Relaxed structures from a DFT study of interstitial C in Ge4SeS3 (P-1)

They can include metastable forms and reference structures, such as a clean host or a free molecule. Learned potentials proposed many of the starting structures, and made any amorphous part.

A periodic cell (CGe32S24Se8, charge +2), relaxed in r2SCAN+rVV10 with forces of up to 0.29 eV/Å left:
65
Lattice="2.3529 -11.3034 -0.0003 -11.5463 -0.0593 -0.0006 -3.515 2.8268 -10.6645" pbc="T T T"
C -10.631 -6.874 -9.956
Ge -6.908 -7.276 -9.622
Ge -10.383 -4.787 -9.451
Ge -8.181 -1.699 -9.452
Ge -4.583 -4.545 -9.413
Ge -2.307 -1.783 -9.412
Ge -11.289 0.604 -9.359
Ge -5.556 0.974 -9.368
S -3.216 -7.843 -9.179
S -9.385 -7.867 -9.123
Ge -12.499 -7.179 -9.142
S -12.785 -4.919 -9.057
S -6.97 -4.93 -9.121
S -4.701 -2.147 -9.104
S -10.591 -1.829 -9.103
S -13.747 0.555 -9.114
S -7.982 0.707 -9.111
Se -6.33 -7.75 -7.102
S -9.841 -5.053 -7.099
S -4.051 -4.991 -7.037
Se -7.628 -2.117 -6.955
S -5.074 0.632 -7.01
S -10.888 0.742 -6.95
Se -0.53 -7.769 -6.865
Se -1.849 -2.053 -6.89
Ge -3.842 -7.374 -6.774
Ge -2.685 0.921 -6.758
Ge -8.486 1.061 -6.76
Ge -9.587 -7.388 -6.665
Ge -7.469 -4.642 -6.739
Ge -5.075 -1.787 -6.726
Ge -10.836 -1.688 -6.705
Ge -1.719 -4.558 -6.61
Ge -8.782 -1.182 -4.09
Ge -4.089 -9.572 -3.998
Ge -11.121 -3.885 -3.963
Ge -5.315 -3.894 -4.014
Ge -3.075 -1.111 -3.982
Ge -1.977 -6.752 -3.887
Ge -9.93 -9.554 -3.846
Ge -7.712 -6.777 -3.837
Se -5.21 -6.428 -3.752
Se -6.286 -0.774 -3.77
Se -11 -6.415 -3.739
S -8.718 -3.569 -3.686
S -2.939 -3.522 -3.684
Se -12.104 -0.765 -3.73
S -1.765 -9.153 -3.569
S -7.572 -9.182 -3.32
S -5.789 -3.553 -1.625
S -0.042 -3.492 -1.589
S -9.177 -0.855 -1.614
S -3.42 -0.72 -1.597
S -4.599 -9.21 -1.522
S 1.141 -9.141 -1.524
S -8.125 -6.319 -1.526
S -2.356 -6.314 -1.542
Ge -6.742 -9.933 -1.297
Ge -8.184 -3.904 -1.321
Ge -2.45 -3.884 -1.307
Ge -11.647 -1.17 -1.254
Ge -5.806 -1.146 -1.256
Ge -1.208 -9.636 -1.221
Ge -4.757 -6.668 -1.224
Ge 1.021 -6.687 -1.247

A periodic cell (CGe32S24Se8, charge +4), relaxed in r2SCAN+rVV10 with forces of up to 0.26 eV/Å left:
65
Lattice="2.3529 -11.3034 -0.0003 -11.5463 -0.0593 -0.0006 -3.515 2.8268 -10.6645" pbc="T T T"
Ge -10.399 -4.297 -10.07
Ge -1.374 -7.472 -9.992
Ge -4.727 -4.528 -9.658
Ge -2.324 -1.685 -9.602
Ge -6.813 -7.496 -9.419
Ge -7.997 -1.808 -9.354
Ge -11.364 0.958 -9.356
Ge -5.686 1.013 -9.317
S -3.563 -7.881 -9.182
S -10.402 -2.083 -9.176
S -4.737 -2.079 -9.215
S -13.803 0.637 -9.134
S -9.164 -7.944 -9.043
S -6.999 -5.073 -9.047
S -8.027 0.583 -9.014
S -12.586 -5.124 -8.895
C -11.597 -5.846 -7.723
S -10.107 -5.175 -7.281
Se -0.504 -7.474 -7.039
S -4.241 -4.877 -7.013
Se -1.878 -1.943 -6.958
S -10.848 0.56 -6.976
S -5.033 0.68 -6.994
Se -6.299 -7.889 -6.909
Se -7.512 -2.3 -6.889
Ge -3.824 -7.32 -6.777
Ge -2.609 0.654 -6.756
Ge -9.452 -7.542 -6.697
Ge -10.831 -1.841 -6.747
Ge -5.073 -1.694 -6.741
Ge -6.745 -4.747 -6.627
Ge -8.467 0.891 -6.64
Ge -2.187 -4.246 -5.727
Ge -4.093 -9.512 -4.013
Ge -8.855 -1.177 -4.007
Ge -3.143 -0.973 -3.955
Ge -9.814 -9.588 -3.924
Ge -7.603 -6.864 -3.932
Ge -11.098 -3.924 -3.856
Ge -5.473 -3.864 -3.928
Ge -1.884 -6.735 -3.822
Se -6.342 -0.74 -3.773
S -1.712 -9.103 -3.676
Se -10.93 -6.438 -3.688
Se -5.134 -6.384 -3.684
S -3.096 -3.4 -3.675
Se -12.128 -0.796 -3.711
S -7.45 -9.245 -3.646
S -8.738 -3.589 -3.643
S -4.558 -9.225 -1.61
S -5.82 -3.505 -1.602
S -9.215 -0.74 -1.615
S -3.501 -0.656 -1.608
S 1.181 -9.164 -1.495
S -8.1 -6.339 -1.497
S 0.029 -3.48 -1.453
S -2.284 -6.379 -1.406
Ge -6.927 -9.644 -1.316
Ge -1.281 -9.569 -1.297
Ge -8.2 -3.836 -1.278
Ge -11.563 -1.134 -1.274
Ge -5.888 -1.076 -1.268
Ge -10.474 -6.799 -1.219
Ge -4.661 -6.842 -1.234
Ge -2.275 -3.98 -0.776

A periodic cell (CGe32S24Se8), relaxed in r2SCAN+rVV10 with forces of up to 0.12 eV/Å left:
65
Lattice="2.3529 -11.3034 -0.0003 -11.5463 -0.0593 -0.0006 -3.515 2.8268 -10.6645" pbc="T T T"
C -8.136 -4.045 -9.938
Ge -8.056 -1.987 -9.562
Ge -10.101 -4.611 -9.505
Ge -6.759 -7.698 -9.377
Ge -1.184 -7.175 -9.434
Ge -2.227 -1.711 -9.395
Ge -5.916 1.1 -9.379
Ge -4.243 -4.648 -9.304
Ge -11.495 0.973 -9.337
S -10.49 -2.187 -9.153
S -9.162 -7.926 -9.097
S -3.49 -7.805 -9.071
S -6.937 -5.011 -9.054
S -1.557 -4.845 -9.072
S -4.567 -2.243 -9.102
S -13.906 0.653 -9.099
S -8.281 1.005 -9.075
S -9.742 -5.016 -7.12
Se -7.562 -2.141 -7.053
Se -0.596 -7.697 -6.966
S -10.993 0.617 -6.988
S -5.233 0.644 -7.043
S -4.114 -4.989 -6.875
Se -1.781 -2.067 -6.897
Se -6.39 -7.684 -6.823
Ge -9.611 -7.407 -6.765
Ge -10.784 -1.807 -6.79
Ge -5.058 -1.757 -6.769
Ge -2.853 1.061 -6.761
Ge -3.87 -7.39 -6.699
Ge -7.425 -4.63 -6.669
Ge -1.709 -4.605 -6.711
Ge -8.616 1.049 -6.723
Ge -4.058 -9.578 -4.09
Ge -1.833 -6.815 -4.072
Ge -9.917 -9.54 -3.999
Ge -11.11 -3.861 -3.964
Ge -8.894 -1.112 -3.965
Ge -3.093 -1.109 -3.971
Ge -7.675 -6.773 -3.877
Ge -5.315 -3.864 -3.861
S -7.544 -9.169 -3.661
S -1.691 -9.209 -3.723
Se -10.906 -6.393 -3.731
S -8.743 -3.505 -3.655
Se -12.135 -0.755 -3.732
Se -6.36 -0.782 -3.746
S -2.952 -3.509 -3.619
Se -5.171 -6.384 -3.383
S -4.518 -9.334 -1.627
S 1.173 -9.135 -1.606
S -2.149 -6.392 -1.602
S -0.027 -3.467 -1.579
S -9.277 -0.681 -1.586
S -3.483 -0.681 -1.59
S -8.094 -6.331 -1.548
S -5.812 -3.512 -1.53
Ge -7.033 -9.578 -1.287
Ge -1.212 -9.561 -1.317
Ge -8.215 -3.895 -1.262
Ge -4.27 -7.113 -1.213
Ge -10.445 -6.776 -1.217
Ge -2.404 -3.88 -1.236
Ge -11.656 -1.105 -1.219
Ge -5.852 -1.106 -1.219

A periodic cell (CGe32S24Se8, atomic moments summing to 1.3 μB), relaxed in r2SCAN+rVV10:
65
Lattice="2.3529 -11.3034 -0.0003 -11.5463 -0.0593 -0.0006 -3.515 2.8268 -10.6645" pbc="T T T"
C -8.038 -4.101 -9.797
Ge -1.196 -7.244 -9.464
Ge -6.766 -7.783 -9.425
Ge -8.048 -2.059 -9.407
Ge -2.231 -1.704 -9.427
Ge -11.514 0.961 -9.358
Ge -5.87 1.12 -9.395
Ge -10.017 -4.567 -9.343
Ge -4.22 -4.623 -9.339
S -9.168 -7.94 -9.11
S -3.507 -7.798 -9.052
S -12.996 -4.948 -9.104
S -10.427 -2.21 -9.13
S -4.571 -2.226 -9.108
S -13.91 0.643 -9.102
S -8.241 0.902 -9.097
S -6.881 -5.065 -8.95
S -5.228 0.657 -7.053
Se -0.599 -7.713 -6.992
S -9.716 -5.03 -7.013
Se -7.532 -2.168 -6.951
S -10.983 0.604 -6.996
Se -6.416 -7.737 -6.887
S -4.085 -4.956 -6.941
Se -1.764 -2.081 -6.919
Ge -9.625 -7.467 -6.751
Ge -5.005 -1.73 -6.753
Ge -2.859 1.063 -6.751
Ge -1.673 -4.621 -6.737
Ge -10.798 -1.791 -6.726
Ge -8.599 1.012 -6.729
Ge -3.912 -7.36 -6.643
Ge -7.38 -4.678 -6.545
Ge -9.914 -9.534 -4.001
Ge -4.141 -9.503 -3.988
Ge -7.68 -6.764 -3.969
Ge -1.914 -6.746 -3.959
Ge -11.117 -3.862 -3.951
Ge -5.302 -3.868 -3.985
Ge -3.091 -1.115 -3.971
Ge -8.9 -1.095 -3.935
Se -5.187 -6.374 -3.816
S -7.54 -9.175 -3.678
S -1.759 -9.153 -3.692
Se -10.951 -6.391 -3.741
Se -12.137 -0.747 -3.733
Se -6.38 -0.718 -3.738
S -8.745 -3.498 -3.646
S -2.929 -3.513 -3.647
S -4.576 -9.231 -1.578
S 1.162 -9.131 -1.62
S -8.032 -6.345 -1.599
S -5.789 -3.546 -1.61
S -0.048 -3.475 -1.575
S -9.281 -0.662 -1.572
S -3.496 -0.671 -1.601
S -2.241 -6.36 -1.55
Ge -7.033 -9.544 -1.305
Ge -1.237 -9.541 -1.326
Ge -10.405 -6.772 -1.26
Ge -8.168 -3.927 -1.296
Ge -2.432 -3.89 -1.268
Ge -5.853 -1.143 -1.258
Ge -4.506 -6.908 -1.208
Ge -11.66 -1.108 -1.219

A periodic cell (CGe32S24Se8, charge -2), relaxed in r2SCAN+rVV10 with forces of up to 0.43 eV/Å left:
65
Lattice="2.3529 -11.3034 -0.0003 -11.5463 -0.0593 -0.0006 -3.515 2.8268 -10.6645" pbc="T T T"
Ge -6.786 -7.479 -9.56
Ge -12.572 -7.459 -9.416
Ge -10.066 -4.808 -9.392
Ge -4.458 -4.631 -9.402
Ge -8.008 -1.797 -9.432
Ge -2.236 -1.768 -9.395
S -9.161 -7.884 -9.291
S -6.858 -5.063 -9.283
Ge -11.43 0.98 -9.342
Ge -5.708 1.037 -9.333
S -3.42 -7.835 -9.119
S -12.537 -5.072 -9.052
S -10.322 -2.347 -9.096
S -4.621 -2.194 -9.1
S -13.851 0.607 -9.083
S -8.116 0.622 -9.072
C -9.511 -5.236 -7.523
S -4.115 -4.978 -7.103
Se -6.339 -7.792 -7.024
Se -0.494 -7.756 -6.966
Ge -9.489 -7.263 -6.975
Ge -7.523 -4.819 -6.962
Se -7.524 -2.229 -6.98
S -5.152 0.613 -7.006
S -11.064 0.827 -7.031
Se -1.711 -2.135 -6.901
Ge -3.86 -7.318 -6.768
Ge -1.471 -4.691 -6.707
Ge -10.672 -1.905 -6.745
Ge -5.004 -1.825 -6.737
Ge -8.718 0.998 -6.708
Ge -2.737 1.016 -6.726
S -10.484 -4.375 -6.362
Ge -7.684 -6.769 -4.083
Ge -9.895 -9.571 -4.04
Ge -4.146 -9.538 -4.014
Ge -1.925 -6.73 -3.961
Ge -5.282 -3.893 -4
Ge -8.87 -1.186 -3.953
Ge -3.05 -1.15 -4.009
Se -5.167 -6.408 -3.799
Ge -11.053 -3.917 -3.817
S -7.529 -9.186 -3.74
S -1.775 -9.156 -3.694
Se -10.951 -6.443 -3.708
Se -12.107 -0.797 -3.738
Se -6.359 -0.762 -3.749
S -8.672 -3.57 -3.554
S -2.902 -3.533 -3.65
S -4.63 -9.192 -1.654
S -8.052 -6.402 -1.67
S 1.173 -9.176 -1.644
S -2.272 -6.34 -1.591
S -5.747 -3.562 -1.606
S -9.266 -0.709 -1.597
S -3.465 -0.691 -1.626
S -0.002 -3.497 -1.412
Ge -7.025 -9.567 -1.333
Ge -1.213 -9.572 -1.344
Ge -2.399 -3.929 -1.252
Ge -5.825 -1.147 -1.255
Ge -10.418 -6.824 -1.244
Ge -4.687 -6.788 -1.234
Ge -8.126 -4.01 -1.236
Ge -11.627 -1.127 -1.213

A periodic cell (CGe32S24Se8, charge -1, atomic moments summing to 0.7 μB), relaxed in r2SCAN+rVV10 with forces of up to 0.43 eV/Å left:
65
Lattice="2.3529 -11.3034 -0.0003 -11.5463 -0.0593 -0.0006 -3.515 2.8268 -10.6645" pbc="T T T"
Ge -6.789 -7.489 -9.553
Ge -12.577 -7.483 -9.428
Ge -10.1 -4.787 -9.357
Ge -4.45 -4.626 -9.41
Ge -7.994 -1.781 -9.443
Ge -2.227 -1.761 -9.423
S -9.16 -7.891 -9.267
S -6.863 -5.06 -9.284
Ge -11.431 0.975 -9.337
Ge -5.708 1.035 -9.329
S -3.416 -7.84 -9.104
S -12.557 -5.082 -9.072
S -10.317 -2.337 -9.112
S -4.601 -2.202 -9.101
S -13.847 0.603 -9.084
S -8.111 0.627 -9.054
C -9.504 -5.256 -7.462
S -4.103 -4.985 -7.083
Se -6.348 -7.776 -7.016
Se -0.47 -7.773 -6.972
Ge -9.484 -7.307 -6.951
Ge -7.501 -4.794 -6.998
Se -7.506 -2.239 -6.979
S -5.145 0.61 -7.003
S -11.06 0.817 -7.015
Se -1.685 -2.152 -6.922
Ge -3.862 -7.342 -6.755
Ge -10.661 -1.872 -6.753
Ge -1.537 -4.693 -6.746
Ge -4.983 -1.818 -6.736
Ge -8.711 1.014 -6.685
Ge -2.729 0.999 -6.723
S -10.523 -4.395 -6.378
Ge -7.691 -6.772 -4.061
Ge -9.903 -9.576 -4.021
Ge -4.136 -9.543 -4.027
Ge -1.925 -6.732 -3.977
Ge -5.279 -3.885 -3.991
Ge -8.867 -1.164 -3.955
Ge -3.05 -1.138 -3.995
Se -5.166 -6.408 -3.78
Ge -11.069 -3.917 -3.803
Se -6.352 -0.765 -3.753
S -7.536 -9.183 -3.727
S -1.769 -9.15 -3.702
Se -10.95 -6.442 -3.711
Se -12.101 -0.805 -3.739
S -8.691 -3.556 -3.585
S -2.907 -3.522 -3.643
S -4.618 -9.196 -1.662
S -8.059 -6.395 -1.663
S 1.171 -9.175 -1.63
S -2.299 -6.336 -1.6
S -5.751 -3.559 -1.61
S -9.256 -0.702 -1.593
S -3.464 -0.682 -1.621
S -0.003 -3.506 -1.421
Ge -7.008 -9.57 -1.342
Ge -1.22 -9.566 -1.348
Ge -10.427 -6.825 -1.252
Ge -4.688 -6.79 -1.261
Ge -8.134 -3.996 -1.262
Ge -2.409 -3.921 -1.255
Ge -5.827 -1.14 -1.263
Ge -11.621 -1.124 -1.221

A periodic cell (CGe32S24Se8, charge +1, atomic moments summing to 0.6 μB), relaxed in r2SCAN+rVV10 with forces of up to 0.14 eV/Å left:
65
Lattice="2.3529 -11.3034 -0.0003 -11.5463 -0.0593 -0.0006 -3.515 2.8268 -10.6645" pbc="T T T"
C -8.135 -4.031 -9.967
Ge -8.114 -1.977 -9.497
Ge -6.776 -7.747 -9.403
Ge -1.171 -7.231 -9.442
Ge -10.116 -4.525 -9.444
Ge -2.235 -1.695 -9.415
Ge -11.515 0.972 -9.353
Ge -5.864 1.09 -9.376
Ge -4.193 -4.63 -9.305
S -9.17 -7.927 -9.106
S -3.484 -7.815 -9.073
S -6.954 -5.005 -9.091
S -1.484 -4.877 -9.088
S -10.477 -2.169 -9.137
S -4.564 -2.239 -9.099
S -13.912 0.654 -9.092
S -8.238 0.926 -9.082
S -9.752 -4.993 -7.105
Se -0.595 -7.718 -6.966
Se -7.57 -2.139 -7.036
S -10.989 0.629 -6.992
S -5.218 0.64 -7.033
Se -6.391 -7.701 -6.852
S -4.094 -4.993 -6.893
Se -1.783 -2.078 -6.909
Ge -9.618 -7.416 -6.768
Ge -5.039 -1.756 -6.759
Ge -3.868 -7.401 -6.704
Ge -7.423 -4.636 -6.677
Ge -1.69 -4.614 -6.708
Ge -10.815 -1.772 -6.724
Ge -8.609 1.038 -6.714
Ge -2.839 1.048 -6.737
Ge -4.058 -9.577 -4.084
Ge -1.832 -6.818 -4.074
Ge -9.916 -9.538 -3.998
Ge -11.128 -3.86 -3.952
Ge -3.095 -1.107 -3.965
Ge -7.68 -6.768 -3.88
Ge -5.314 -3.857 -3.861
Ge -8.902 -1.092 -3.947
S -7.539 -9.161 -3.658
S -1.693 -9.21 -3.716
Se -10.907 -6.39 -3.737
S -8.759 -3.49 -3.656
Se -12.136 -0.754 -3.732
Se -6.366 -0.778 -3.741
S -2.95 -3.51 -3.617
Se -5.171 -6.382 -3.421
S -4.527 -9.322 -1.617
S 1.177 -9.14 -1.608
S -2.158 -6.385 -1.598
S -8.096 -6.325 -1.551
S -0.054 -3.472 -1.568
S -9.281 -0.664 -1.574
S -3.476 -0.686 -1.586
S -5.82 -3.517 -1.533
Ge -7.04 -9.566 -1.295
Ge -1.207 -9.565 -1.316
Ge -4.279 -7.099 -1.259
Ge -8.231 -3.888 -1.284
Ge -10.446 -6.782 -1.231
Ge -2.424 -3.88 -1.248
Ge -5.843 -1.112 -1.227
Ge -0.12 -1.042 -1.217

A periodic cell (CGe32S24Se8, charge +3, atomic moments summing to 0.7 μB), relaxed in r2SCAN+rVV10 with forces of up to 0.34 eV/Å left:
65
Lattice="2.3529 -11.3034 -0.0003 -11.5463 -0.0593 -0.0006 -3.515 2.8268 -10.6645" pbc="T T T"
C -10.631 -6.852 -9.979
Ge -6.891 -7.272 -9.664
Ge -8.124 -1.701 -9.46
Ge -10.44 -4.757 -9.403
Ge -4.592 -4.545 -9.428
Ge -2.316 -1.799 -9.413
Ge -11.314 0.602 -9.352
Ge -5.524 0.972 -9.374
S -3.183 -7.83 -9.187
S -9.391 -7.839 -9.141
Ge -12.501 -7.148 -9.128
S -6.975 -4.939 -9.122
S -4.705 -2.148 -9.112
S -10.553 -1.877 -9.145
S -13.739 0.544 -9.112
S -7.949 0.699 -9.113
S -12.797 -4.897 -9.015
Se -6.304 -7.77 -7.143
S -9.833 -5.029 -7.107
S -4.062 -4.992 -7.04
Se -7.604 -2.122 -6.955
S -5.058 0.632 -7.011
S -10.874 0.724 -6.978
Se -0.511 -7.77 -6.87
Se -1.837 -2.039 -6.889
Ge -3.83 -7.372 -6.774
Ge -8.468 1.049 -6.773
Ge -9.586 -7.367 -6.669
Ge -7.441 -4.643 -6.736
Ge -5.054 -1.789 -6.73
Ge -10.822 -1.712 -6.731
Ge -2.678 0.913 -6.75
Ge -1.752 -4.541 -6.544
Ge -8.78 -1.196 -4.086
Ge -4.094 -9.574 -3.998
Ge -11.104 -3.881 -3.967
Ge -5.325 -3.887 -4.009
Ge -3.082 -1.101 -3.989
Ge -2.003 -6.748 -3.875
Ge -9.944 -9.549 -3.842
Ge -7.735 -6.781 -3.819
Se -6.291 -0.779 -3.754
Se -11.023 -6.41 -3.738
Se -5.234 -6.427 -3.727
S -8.705 -3.585 -3.684
S -2.946 -3.516 -3.696
Se -12.117 -0.752 -3.725
S -1.772 -9.149 -3.548
S -7.58 -9.187 -3.326
S -5.786 -3.565 -1.612
S -0.041 -3.492 -1.601
S -9.178 -0.857 -1.609
S -3.438 -0.716 -1.593
S -4.602 -9.202 -1.527
S 1.129 -9.14 -1.517
S -8.139 -6.344 -1.505
S -2.384 -6.306 -1.529
Ge -6.741 -9.931 -1.314
Ge -8.188 -3.92 -1.316
Ge -2.453 -3.867 -1.32
Ge -11.645 -1.172 -1.253
Ge -5.814 -1.161 -1.254
Ge -1.21 -9.646 -1.218
Ge -4.774 -6.669 -1.219
Ge 1.001 -6.69 -1.248

A periodic cell (CGe32S24Se8, charge +2), relaxed in r2SCAN+rVV10 with forces of up to 0.15 eV/Å left:
65
Lattice="2.3529 -11.3034 -0.0003 -11.5463 -0.0593 -0.0006 -3.515 2.8268 -10.6645" pbc="T T T"
C -8.177 -3.988 -9.966
Ge -6.86 -7.651 -9.466
Ge -2.268 -1.692 -9.457
Ge -1.108 -7.33 -9.439
Ge -10.16 -4.469 -9.35
Ge -4.339 -4.549 -9.375
Ge -8.122 -1.933 -9.41
Ge -11.531 0.998 -9.383
Ge -5.777 1.064 -9.378
S -9.219 -7.877 -9.114
S -3.458 -7.824 -9.101
S -12.801 -4.998 -9.116
S -7.002 -4.977 -9.092
S -4.628 -2.189 -9.1
S -10.457 -2.147 -9.132
S -13.913 0.646 -9.093
S -8.157 0.762 -9.111
S -9.786 -4.971 -7.057
S -4.063 -4.989 -7.002
Se -7.584 -2.135 -6.98
S -5.196 0.643 -7.018
S -10.986 0.663 -7.016
Se -6.384 -7.727 -6.938
Se -0.588 -7.748 -6.942
Se -1.796 -2.099 -6.948
Ge -3.862 -7.395 -6.755
Ge -9.626 -7.427 -6.745
Ge -1.659 -4.625 -6.745
Ge -10.858 -1.72 -6.676
Ge -5.033 -1.746 -6.726
Ge -8.596 1.025 -6.744
Ge -2.812 1.021 -6.714
Ge -7.462 -4.621 -6.594
Ge -4.05 -9.579 -4.073
Ge -1.828 -6.829 -4.061
Ge -9.91 -9.543 -3.991
Ge -3.097 -1.115 -3.959
Ge -7.685 -6.775 -3.872
Ge -11.138 -3.872 -3.947
Ge -5.31 -3.86 -3.858
Ge -8.893 -1.075 -3.929
Se -12.132 -0.764 -3.75
S -7.528 -9.161 -3.655
S -1.688 -9.219 -3.702
Se -10.906 -6.395 -3.717
S -8.763 -3.485 -3.656
Se -6.36 -0.774 -3.716
S -2.948 -3.523 -3.625
Se -5.176 -6.387 -3.445
S -4.532 -9.308 -1.594
S 1.193 -9.162 -1.602
S -2.179 -6.38 -1.575
S -0.061 -3.488 -1.568
S -9.28 -0.659 -1.564
S -3.468 -0.698 -1.578
S -8.086 -6.327 -1.545
S -5.819 -3.531 -1.531
Ge -7.047 -9.563 -1.296
Ge -1.191 -9.581 -1.313
Ge -4.307 -7.079 -1.278
Ge -8.234 -3.889 -1.302
Ge -2.436 -3.872 -1.262
Ge -10.435 -6.813 -1.212
Ge -5.828 -1.129 -1.199
Ge -0.125 -1.049 -1.229

A periodic cell (CGe32S24Se8, charge -1, atomic moments summing to 0.6 μB), relaxed in r2SCAN+rVV10 with forces of up to 0.27 eV/Å left:
65
Lattice="2.3529 -11.3034 -0.0003 -11.5463 -0.0593 -0.0006 -3.515 2.8268 -10.6645" pbc="T T T"
Ge -7.001 -7.271 -9.634
Ge -5.652 1.044 -9.596
Ge -13.762 -1.816 -9.458
Ge -1.04 -7.394 -9.387
Ge -7.956 -1.777 -9.376
Ge -10.345 -4.582 -9.257
Ge -4.574 -4.572 -9.292
Ge -11.45 1.046 -9.316
S -3.421 -7.896 -9.145
S -9.288 -7.816 -9.055
S -4.602 -2.127 -9.142
S -13.863 0.604 -9.12
S -7.988 0.675 -9.083
S -12.76 -5.06 -8.978
S -6.991 -4.901 -9.016
S -10.344 -2.146 -9.021
S -5.047 0.617 -7.24
Se -1.716 -2.118 -6.951
S -11.178 0.72 -6.981
Se -6.328 -7.757 -6.903
Se -0.514 -7.815 -6.888
S -9.809 -4.994 -6.928
S -4.22 -4.662 -6.924
Se -7.414 -2.151 -6.882
Ge -3.815 -7.706 -6.799
Ge -8.158 1.128 -6.75
Ge -9.561 -7.402 -6.677
Ge -4.855 -2.077 -6.728
Ge -10.798 -1.612 -6.667
Ge -2.468 0.985 -6.724
Ge -7.409 -4.67 -6.635
Ge -1.836 -4.632 -6.611
C -6.17 1.578 -6.323
Ge -3.994 -9.566 -4.227
Ge -1.863 -6.798 -3.978
Ge -11.094 -3.882 -3.963
Ge -3.085 -1.086 -3.98
Ge -9.809 -9.513 -3.924
Ge -7.589 -6.822 -3.947
Ge -5.32 -3.926 -3.939
Ge -8.871 -1.057 -3.941
S -1.614 -9.214 -3.759
Se -6.32 -0.772 -3.837
Se -10.917 -6.401 -3.703
Se -5.11 -6.43 -3.655
S -8.739 -3.48 -3.654
S -2.944 -3.502 -3.666
Se -12.105 -0.749 -3.735
S -7.449 -9.186 -3.548
S 1.171 -9.135 -1.574
S -2.26 -6.365 -1.576
S -8.055 -6.319 -1.56
S -5.82 -3.458 -1.591
S -0.027 -3.481 -1.593
S -3.492 -0.662 -1.619
S -9.201 -0.7 -1.545
Ge -1.246 -9.533 -1.397
S -4.568 -9.176 -1.27
Ge -8.191 -3.9 -1.299
Ge -2.413 -3.941 -1.318
Ge -5.897 -1.02 -1.344
Ge -10.413 -6.774 -1.211
Ge -11.597 -1.126 -1.238
Ge -6.94 -9.576 -1.145
Ge -4.638 -6.783 -1.139

A periodic cell (CGe32S24Se8, charge -1, atomic moments summing to 0.6 μB), relaxed in r2SCAN+rVV10 with forces of up to 0.12 eV/Å left:
65
Lattice="2.3529 -11.3034 -0.0003 -11.5463 -0.0593 -0.0006 -3.515 2.8268 -10.6645" pbc="T T T"
C -8.039 -4.112 -9.756
Ge -1.217 -7.192 -9.454
Ge -7.986 -2.067 -9.47
Ge -6.746 -7.737 -9.402
Ge -10.002 -4.665 -9.411
Ge -13.767 -1.779 -9.413
Ge -5.925 1.142 -9.397
Ge -4.278 -4.631 -9.335
Ge -11.492 0.954 -9.346
S -9.157 -7.948 -9.101
S -1.52 -4.857 -9.096
S -10.439 -2.232 -9.144
S -4.57 -2.22 -9.106
S -13.904 0.637 -9.108
S -8.292 0.983 -9.093
S -3.518 -7.783 -9.035
S -6.862 -5.065 -8.913
S -5.245 0.66 -7.064
Se -0.601 -7.7 -6.991
S -9.697 -5.058 -7.036
Se -7.527 -2.172 -6.973
S -10.988 0.587 -6.993
Se -6.43 -7.723 -6.862
S -4.105 -4.943 -6.926
Se -1.756 -2.071 -6.914
Ge -9.62 -7.466 -6.75
Ge -10.767 -1.829 -6.792
Ge -5.023 -1.73 -6.755
Ge -2.876 1.073 -6.773
Ge -1.686 -4.616 -6.749
Ge -8.608 1.017 -6.739
Ge -3.939 -7.333 -6.601
Ge -7.38 -4.669 -6.537
Ge -9.913 -9.536 -4.004
Ge -4.149 -9.498 -3.983
Ge -7.669 -6.768 -3.983
Ge -11.102 -3.861 -3.962
Ge -5.296 -3.874 -3.996
Ge -8.902 -1.114 -3.95
Ge -3.088 -1.123 -3.981
Ge -1.917 -6.734 -3.943
Se -5.171 -6.376 -3.807
S -7.542 -9.183 -3.684
S -1.766 -9.144 -3.699
Se -10.946 -6.392 -3.742
S -2.925 -3.516 -3.652
Se -12.14 -0.748 -3.725
Se -6.387 -0.715 -3.745
S -8.731 -3.512 -3.646
S -4.578 -9.247 -1.574
S 1.153 -9.129 -1.621
S -8.02 -6.354 -1.609
S -5.771 -3.544 -1.611
S -0.018 -3.472 -1.583
S -9.275 -0.68 -1.581
S -3.498 -0.661 -1.61
S -2.223 -6.361 -1.537
Ge -7.038 -9.555 -1.293
Ge -1.25 -9.533 -1.325
Ge -10.396 -6.766 -1.254
Ge -8.14 -3.942 -1.279
Ge -2.412 -3.884 -1.254
Ge -5.856 -1.141 -1.261
Ge -11.644 -1.116 -1.214
Ge -4.49 -6.927 -1.146
